Computed values

formula  case  theory  remark  H − H(Pa-3) [meV atom⁻¹]
fluorite SiO2  8 GPa  PBE+D3  doubtful: it includes the strain energy of another functional's geometry  732.5